{"compound": "HfZrO4", "space_group": "Pc", "system": "Al on Zr's site next to interstitial H, polar orthorhombic phase, Hf and Zr in alternate (001) planes, charge -1, spin 1/2, about C1 symmetry, nucleus: Hf with 7 O at 2.06 to 2.24 Å, 3.45 Å from the atom with the most spin", "method": "r²SCAN on HSE06 geometries", "remark": "this charge is never the stable one", "site spin magnetisation (Voronoi-cell integration) [electrons]": 0.018}
{"compound": "baddeleyite-type hafnium oxide", "system": "Hf-site In adjacent to O-site S, charge 0, spin 1/2, on the O site with 3 Hf at a mean 2.08 Å, about C1 symmetry, nucleus: Hf with 6 O at 2.07 to 2.19 Å and 1 S at 2.46 Å, 2.46 Å from the atom with the most spin", "method": "r²SCAN on HSE06 geometries", "remark": "this charge is never the stable one", "site spin magnetisation (Voronoi-cell integration) [electrons]": -0.002}
{"compound": "4H-silicon carbide", "system": "Si-site Mg adjacent to Si-site Mg, 4H polytype, charge -1, spin 3/2, on the hexagonal site of Si and the quasi-cubic site of Si, about C1 symmetry, nucleus: C with 2 Si at 1.80 Å and 2 Mg at 2.07 to 2.09 Å, with the most spin", "method": "r²SCAN on HSE06 geometries", "site spin magnetisation (Voronoi-cell integration) [electrons]": 0.636}